First-principles data

1. Si(001)-2×1 without spectator adsorbates, band of the Si-H stretch of SiH bonded to three Si (2 modes per cell) at the reacting site before the step H* + H* → H2(g) (at the two atoms of one dimer (Si-H and Si-H)), cell area 2.4 nm²: r2SCAN+rVV10 min. harmonic freq. in the band 2160 cm^-1, harmonic wave number of the uppermost mode in the band 2170 cm^-1, ν̃_harm (E ⊥ surface) 2169 cm^-1, harmonic frequency ω as probed by a surface-parallel IR field 2163 cm^-1
2. Au2Y (I4/mmm, #139), structure optimized with r2SCAN: r2SCAN+SOC a-axis ρ₀λ figure of merit in the constant-mean-free-path approximation 17.2 ×10⁻¹⁶ Ω m², ρλ along the c axis at constant λ 14.6 ×10⁻¹⁶ Ω m², resistivity-mean free path product ρλ in the constant-λ approximation (from the orientationally averaged conductivity) 16.3 ×10⁻¹⁶ Ω m²
3. sinoite (disilicon dinitride oxide), Mn dopant on a Si site: HSE06 (remark: this method missed its lab check on levels) ZPL position for hole capture by a center of charge -2 3.81 eV, E_rel (h⁺ capture at q = -2) 1.06 eV, average phonon energy for hole capture in charge state -2 93 meV, lower-bound Huang-Rhys factor for capture of a hole by the defect with charge -2 11.4, classical energy barrier for hole capture by multiphonon emission at charge -2 1.80 eV, emission maximum assuming radiative hole capture by a center of charge -2 2.76 eV
4. 2H-MoS2:Nb (P63/mmc, 12.5% Mo-site substitution, [Nb] = 2.3×10²¹ cm⁻³), layered bulk, periodic dopants (q = 0), undoped r2SCAN+rVV10 cell, w/o SOC: HSE06 on r2SCAN+rVV10 geometries (remark: not checked against measurements) free-hole count per dopant 1, theoretical undoped host band gap 1.489 eV
5. a-InZnO (In:Zn = 1:3), In atom (with a share of the trapped electrons; neighbours O at 2.08, 2.12, 2.22 and 2.33 Å; nearest metal In at 2.79 Å; 2.96 Å from the defect) at interstitial H (charge -1; as a hydroxyl; nearest metals Zn at 2.4 Å, Zn at 2.5 Å, Zn at 2.6 Å, Zn at 2.6 Å and Zn at 2.7 Å): r²SCAN (remark: not checked against measurements; a learned potential made the glass; it may ionize in a larger cell; metals trap two of the electrons, and in HSE06 such forms are almost never as stable as charge +1; without the cell's charged background, about 0.2 eV higher per unit of positive charge; with the core hole its sign may differ) initial-state In 1s core-level shift (CLS) from the mean In binding energy in the defect-free film 0.38 eV, In 1s binding energy shift without final-state effects, relative to the same atom in the absence of the defect 0.09 eV
6. a-InGaZnO4, Zn atom (neighbours O at 1.93, 1.96 and 1.98 Å; H at 1.80 Å; nearest metal Zn at 2.71 Å; 1.8 Å from the defect) at an O vacancy holding one H (charge +1; as H on metal; the missing O was bonded to 1 In, 1 Ga and 2 Zn; nearest metals Zn at 2.1 Å, Ga at 2.1 Å, In at 2.1 Å, Zn at 2.3 Å and Zn at 3.3 Å): r2SCAN ΔSCF (remark: not checked against measurements; a learned potential made the glass; without the cell's charged background, about 0.2 eV higher per unit of positive charge) zinc 2p core-level binding energy minus its mean value in the film without defects 0.07 eV
7. 2×2 Al adatom structure of clean AlN(0001), reaction GeH4(g) → GeH3* + H* (dissociative adsorption; GeH3 goes to the Al rest atom and H to the Al adatom) at an adatom and the nearest rest atom (bare Al and bare Al), 1.00 nm² surface cell: RPBE//r2SCAN+rVV10 (remark: not checked against measurements) energy of adsorption before reaction, with negative values for bound states 0.06 eV
8. polar orthorhombic (Pca21) ZrO2 with Yb on 6.25% of the cation sites and compensating vacancies on 1.56% of the O sites, stress-free, one quasi-random Zr30Yb2O63 cell: r2SCAN+rVV10 (remark: not checked against measurements) mean high-frequency relative permittivity 4.97
9. ZnO (P63mc) with Al on 2.78% of the Zn sites (1.2×10²¹ cm⁻³), periodic array of neutral dopants, at the undoped r2SCAN lattice, no spin-orbit coupling: HSE06 on r2SCAN geometries (remark: not checked against measurements) number of free electrons per dopant atom 1, theoretical undoped host band gap 2.514 eV
10. a-GaZnO (Ga:Zn = 1:2), O atom (neighbours Ga at 1.83 Å (which has 4 O), Zn at 1.90 Å (3 O), Zn at 2.01 Å (4 O); 2.82 Å from the defect) at an O vacancy (charge 0; the missing O was bonded to 1 Ga and 3 Zn; nearest metals Zn at 1.5 Å, Ga at 1.7 Å, Zn at 2.0 Å, Zn at 3.1 Å and Zn at 3.2 Å): HSE06 ΔSCF on r2SCAN geometries (remark: not checked against measurements; a learned potential made the glass) oxygen 1s core-level binding energy minus its mean value in the film without defects -0.97 eV
11. non-crystalline In–Ga–Zn oxide with [In]:[Ga]:[Zn] = 1:3:6, O atom (bonded to 4 Zn; to 3 Zn without the defect; 3.35 Å from the defect) at interstitial H (charge -1; as a hydroxyl; nearest metals Zn at 2.5 Å, Ga at 2.5 Å, In at 2.6 Å, Zn at 2.6 Å and Zn at 2.9 Å): LAK on r2SCAN geometries (remark: such values missed their lab check; a learned potential made the glass; metals trap two of the electrons, and in HSE06 such forms are almost never as stable as charge +1; includes a lasting rearrangement of the glass) electric quadrupole coupling constant C_Q of the O-17 nucleus -1.78 MHz
12. AlPt (P213, #198), 0.2 at.% Pt-rich: r2SCAN + dilute-defect thermodynamics (remark: this method missed its lab check on diffusion in compounds) Ea,eff(V_Al, 300 °C), formation plus migration 1.92 eV, Ea,eff(V_Pt, 300 °C), formation plus migration 4.73 eV, effective activation energy for diffusion via the Al antisite-vacancy pair at 300 °C (formation + migration) 8.73 eV, effective activation energy for diffusion via the Pt antisite-vacancy pair at 300 °C (formation + migration) 1.77 eV, effective activation energy for diffusion via the Al interstitial at 300 °C (formation + migration) 6.02 eV, effective activation energy for diffusion via the Pt interstitial at 300 °C (formation + migration) 4.31 eV
13. an O vacancy with 2 N in place of 2 O beside it near the interface of amorphous Al2O3 on amorphous InGa3Zn2O8, 0.7 Å into the amorphous Al2O3 from interface 1: TASK (remark: one site in one model; a metastable level in HSE06; the glass itself may hold the carrier; includes a wider rearrangement of the stack; the same calculation in HSE06 missed its lab check) +2/+1 CTL referenced to the VBM of amorphous InGa3Zn2O8 0.59 eV, +1/0 CTL referenced to the VBM of amorphous InGa3Zn2O8 0.96 eV
14. clean (100)-oriented TiN surface, bis(cyclopentadienyl)ruthenium adsorbed on a full inhibitor layer of butylphosphonic acid (bound by BuPO3H2 → PC4H10O3* + ½ H2; 5.6 per nm²), less one molecule per cell,, 1.78 nm² supercell: optB88-vdW//r2SCAN+rVV10 (remark: not checked against measurements) molecular ΔE_ads (negative for binding) -0.84 eV
15. gaseous BCl2(OPh)⁻, doublet, anion of: dichloro(phenoxy)borane: ωB97X-D3(BJ) net Hirshfeld charge on the B atom -0.04 e, Hirshfeld atomic charge of each Cl -0.28 e, Hirshfeld charge on the phenoxo ligand -0.40 e, net Hirshfeld spin population at the B site 0.63, lowest Hirshfeld spin population on a single Cl atom 0.10, highest Hirshfeld spin population among the chlorine atoms 0.11
16. free-standing 2H-MoTe2 monolayer containing Nb_Mo beside V_Te: HSE06 (remark: the spin is unsure; such sites, shapes and spins missed their lab check) total spin magnetization for charge state +1 2 μB
17. (110) facet of MgF2, reaction MgCl2* → Mg vacancy + MgCl2(g) at a top Mg atom (originally bonded to 5 F), 1.58 nm² surface cell: ωB97M-V//r2SCAN+rVV10 (remark: not checked against measurements; a state may be metastable) energy cost of releasing the etch product from the surface into the gas phase 4.49 eV
18. Ru at the Σ5 (001) twist grain boundary in bcc Mo, most energetically favourable site, 1 impurity atom per 0.99 nm²: r²SCAN d_min(Ru-Mo) at the Ru solute 2.47 Å, Bader charge on the Ru solute atom -0.87 e, atomic magnetic moment of the Ru solute, Hirshfeld partitioning 0.00 μB, Voronoi atomic volume of segregated Ru 15.5 Å3
19. the reaction Al(CH3CH(CH2)CH3)(CH3O)* → Al(CH3O)* + CH3CH(CH2)CH3* on Al-terminated Al3Ta(110): optB88-vdW//rev-vdW-DF2 (remark: the same calculation in rev-vdW-DF2 missed its lab check; no saddle, and the path may rise further) energy of the highest point on the proposed path relative to the adsorbed reactant 1.10 eV
20. wurtzite AlN co-doped with Sr (12.5% of cation sites) and Ti (12.5% of cation sites), fully relaxed, single Al36Sr6Ti6N48 SQS, single domain: HSE06 (remark: the same calculation in r2SCAN+rVV10 missed its lab check) piezoelectric modulus d33 6.5 pm/V, piezoelectric modulus d31 -2.7 pm/V, piezoelectric modulus d15 -3.5 pm/V, effective piezoelectric coefficient d33,f of a clamped film along c 4.50 pm/V
21. La_Hf–V_O pair at the 180° (010) DW in polar o-phase HfO2 (Pca2_1), no sign change of the tetragonal X2⁻ mode, polar layers in register, net charge +1, defect at fractional positions (0, 0, 0) and (0.25, -0.25, 0.25) of the nonpolar parent, O site with CN = 3, wall area 53 Å² per defect, wall migration by the shift-inside path (O stays in its cation tetrahedron): LDA on r2SCAN+rVV10 geometries (remark: not checked against measurements) total barrier to moving the same area of domain wall with no defect present 0.191 eV
22. S-Al2CuMg, single-crystalline, (011) top surface, I ∥ [100], specularity parameter p = 0 at all surfaces: r2SCAN + a Boltzmann size-effect model (remark: not checked against measurements; its bulk resistivity comes from a calculation that missed its lab check) 295 K resistivity of a 5 nm-thick film 18.1 micro-ohm cm, 295 K resistivity of a 10 nm-thick film 12.1 micro-ohm cm, 295 K resistivity of a 20 nm-thick film 8.75 micro-ohm cm
23. ruthenium (0001) surface with an ordered (2×2) oxygen adlayer in hcp hollows at 1/4 monolayer coverage, RuO4 adsorbed, 10 Pa gas pressure, 1.01 nm² cell: transition-state theory on optB88-vdW//r2SCAN+rVV10 (remark: not checked against measurements; a lower, reacted state exists) common logarithm of the fraction of sites occupied by the intact molecule at equilibrium at 250 °C, disregarding reactions 0.0
24. removal of one hydrogen atom from an isolated TaHCl2 molecule to leave TaCl2: PBE0-D3(BJ)//ωB97X-D3(BJ) (remark: not checked against measurements; a ground state's spin is unsure) bond dissociation energy at 0 K 2.97 eV